rhombohedral VMo2CrO6 [R3, no. 146] by r2SCAN+rVV10 => V/N 9.7 Å^3/atom
trigonal ordered Mg0.5Zn0.5O [P3m1, no. 156], +1.5% uniaxial strain parallel to [0001] by rigid-ion Morse (force field) => V/N 11.9 Å^3/atom
trigonal Hf4Si2CN [P-3m1, no. 164] by r²SCAN => V/N 15.1 Å^3/atom
tetragonal Pd2AgZn [P4/mmm, no. 123] by vdW-DF3-opt2 => V/N 15.0 Å^3/atom